Computed values

crystal, symmetry, case, method, remark, magnetic moment [μB per atom]
intermetallic Mn2Fe3Al4 (10-10) surface, P-3m1, 7.1 Å thick layer, r2SCAN, -, 1.33
ScFeIrRh, F-43m, "(110) surface, 6.5 Å film", r2SCAN, -, 1.08
BaCaMn2O5 (barium calcium manganese oxide), P4/mmm, -, HSE06, not the ground state, 0.89
Ti6GaN (titanium gallium nitride), -, "(11-20) slab, thickness ≈ 12 Å, indices referred to the ordered cell, Sn substituted for the outermost Ti", PBEsol, -, 0.10
FrVTe2, C2/c, -, r2SCAN, -, 0.50
double perovskite La2CoPtO6 (0 1 0) surface, -, 5.8 Å thick layer, HISS, -, 0.30
MnPdTe4 (manganese palladium telluride), P2/m, -, HSE06, -, 0.54
intermetallic CoPd2Al3 (1 0 1) surface, P4/mmm, 11.1 Å thick layer, r2SCAN, -, 0.10
intermetallic Fe3CoPtNi, Amm2, -, AM05, -, 1.70
copper(II) tetracyanoborate, C2/m, "two-dimensional structure, 2 layers thick", rVV10, -, 0.05
intermetallic RhCo5Ni2 (1 0 0) surface, Pmmn, 4.0 Å thick layer, PBEsol, -, 1.40
iron, -, "(0001) slab, ~8 Å thick, outermost Fe replaced by Ag", HSE06, -, 1.39